Formula; Space group; System; Method; Remark; ΔEf [eV]
Ge2PtS2Te2; -; V(Ge)^{×} in a sheet, 35-atom cell, chemical potentials of the pure elements; r²SCAN+D3(BJ)-ATM; doubtful: it includes the strain energy of another functional's geometry; 2.53
tetragonal As6Ga7Sb; I-4m2; V(Ga)^{×} (site 4 of 4), 28-atom cell, chemical potentials of the pure elements; DFT-HSE06; doubtful: it includes the strain energy of another functional's geometry; 4.23
tetragonal GaNbO4; I41md; V(Ga)^{×}, 36-atom cell, chemical potentials of the pure elements; SevenNet-0 (machine-learned potential); doubtful; 8.27
hexagonal AlBaGe; P63/mmc; V(Ge)^{×}, 48-atom cell, chemical potentials of the pure elements; DFT-r2SCAN; -; 2.63
MnPtCu2; P4/mmm; neutral Pt vacancy, 32-atom cell, from the pure elements; DFT-r2SCAN; -; 2.59
Pt6GaGe; I-42m; neutral Ga-on-Ge antisite, 32-atom cell, from the pure elements; DFT-r2SCAN; -; -0.62
monoclinic Ge3N8SiSn2; Pm; Si(Ge)^{×} (site 1 of 3), 28-atom cell, chemical potentials of the pure elements; DFT (LDA); doubtful: it includes the strain energy of another functional's geometry; -2.80
monoclinic PbSSeSn; P2/m; V(Pb)^{×} (next to 4 S and 2 Se), 32-atom cell, chemical potentials of the pure elements; DFT (LDA); doubtful; 1.46
orthorhombic Ge3Zr5; Fmmm; H(i)^{×}, Ge-rich environment, 32 atoms per supercell; DFT-HSE06; doubtful: it includes the strain energy of another functional's geometry; -1.22
Sc5AuAl4; P4/mmm; neutral Sc vacancy (site 3 of 3), 40-atom cell, from the pure elements; DFT-HSE06; doubtful: it includes the strain energy of another functional's geometry; 1.47
Hf2Se6Ta; -; V(Hf)^{×} in a sheet, 27-atom cell, chemical potentials of the pure elements; rMS-RPBEl; doubtful: it includes the strain energy of another functional's geometry; 5.17
Ba5Bi2O2; P4/mmm; neutral Ba vacancy (13-fold site), 36-atom cell, from the pure elements; DFT-PBEsol; doubtful; 3.11
Ca2Au3InAl4; P-4m2; neutral Au vacancy (4-fold site), 30-atom cell, from the pure elements; optB88-vdW; doubtful: it includes the strain energy of another functional's geometry; 1.68
monoclinic AgAsOS; P21; As(S)^{×} (site 1 of 2), 32-atom cell, chemical potentials of the pure elements; DFT-PBEsol; -; 1.46
monoclinic Mo4S5Te3; Pm; Te(S)^{×} (site 5 of 5), 24-atom cell, chemical potentials of the pure elements; rVV10; -; 1.08
monoclinic Al7Cu2Sc3; C2/m; V(Sc)^{×} (16-fold site), 36-atom cell, chemical potentials of the pure elements; r²SCAN-L; doubtful: it includes the strain energy of another functional's geometry; 2.79
MgCdZn2Se4; P3m1; neutral Mg-on-Cd antisite, 32-atom cell, from the pure elements; r²SCAN+D3(BJ); -; -1.53
monoclinic Al2Ni3Pt4; C2/m; V(Ni)^{×} (next to 4 Al and 8 Pt), 36-atom cell, chemical potentials of the pure elements; DFT-HSE06; doubtful: it includes the strain energy of another functional's geometry; -3.55
Mo3Nb2S7Se3; -; V(S)^{×} (site 6 of 7) in a sheet, 30-atom cell, chemical potentials of the pure elements; PET-OMAD-S (machine-learned potential); -; 2.89
tetragonal Pt9Ti2Zn; P4/mmm; V(Pt)^{×} (site 1 of 4), 24-atom cell, chemical potentials of the pure elements; AM05; doubtful: it includes the strain energy of another functional's geometry; 2.04
tetragonal AgHfPd14; P4/mmm; V(Pd)^{×} (site 5 of 5), 32-atom cell, chemical potentials of the pure elements; vdW-DF-cx; doubtful: it includes the strain energy of another functional's geometry; 1.76
Na2LiScCl6; R3; neutral Cl vacancy (site 2 of 2), 40-atom cell, from the pure elements; r²SCAN+D3(BJ)-ATM; doubtful: it includes the strain energy of another functional's geometry; 4.54
monoclinic Au2Bi4Rh; C2/m; V(Au)^{×} (next to 6 Bi and 2 Rh), 28-atom cell, chemical potentials of the pure elements; BEEF-vdW; doubtful: it includes the strain energy of another functional's geometry; 0.01
tetragonal C5NbSi4; I-4m2; V(C)^{×} (site 3 of 3), 50-atom cell, chemical potentials of the pure elements; r²SCAN+D3(BJ)-ATM; doubtful: it includes the strain energy of another functional's geometry; 0.41
tetragonal BIn2LaRu2; P4/mmm; He(i)^{×}, 24-atom cell, chemical potentials of the pure elements; DFT-r2SCAN; -; 1.86
rhombohedral Ca3MnNiO6; R-3c; Mn(Ni)^{×}, 44-atom cell, chemical potentials of the pure elements; DFT-HSE06; "not the ground state; doubtful: it includes the strain energy of another functional's geometry"; -0.95
orthorhombic Ag2BS4Sb; Pmn21; V(B)^{×}, 32-atom cell, chemical potentials of the pure elements; DFT-HSE06; doubtful: it includes the strain energy of another functional's geometry; 2.61
Cs2AgAs; Cmcm; neutral Cs-on-Ag antisite, 32-atom cell, from the pure elements; DFT-HSE06; doubtful: it includes the strain energy of another functional's geometry; 1.81
trigonal Ag2AlCu2; P3m1; Al(Cu)^{×} (site 2 of 4), 40-atom cell, chemical potentials of the pure elements; SevenNet-0 (machine-learned potential); -; -0.24
hexagonal LaSn6Ta6; P6/mmm; La(i)^{×}, 26-atom cell, chemical potentials of the pure elements; MACE-MPA-0 (machine-learned potential); -; 1.11
Ti2CoCu3Al2; Pm; neutral Co-on-Cu antisite (next to 3 Al, 2 Co, 2 Cu and 2 Ti), 32-atom cell, from the pure elements; r²SCAN+rVV10; -; 0.17
trigonal AlC3Ta2Zr2; P3m1; V(Al)^{×} (next to 6 Al and 6 Zr), 48-atom cell, chemical potentials of the pure elements; PET-OMAD-S (machine-learned potential); -; 2.34